{"formula": "Cu at the Σ7 (321)[-111] symmetric tilt grain boundary in bcc Mo", "case": "substituting for Mo 2.0 Å from the boundary plane, one solute atom per 0.93 nm²", "xc": "DFT-r2SCAN", "remark": "this method missed its lab check", "E_seg relative to a substitutional site in bulk Mo (negative if bound) [eV]": -0.44}